gas-phase ion-pair formation e⁻ + SiMe2(SiH3) → SiMe(SiH3)⁺ + CH3⁻ + e⁻; CCSD(T)//ωB97X-D3(BJ) (remark: not checked against measurements); thermochemical threshold energy at 0 K 10.50 eV
electron ionization of gaseous GeCl(OH)3 with neutral loss of GeCl(OH)2 to leave OH⁺ and 2 free electrons; ωB97M-V//ωB97X-D3(BJ) (remark: not checked against measurements); thermochemical threshold energy at 0 K 17.27 eV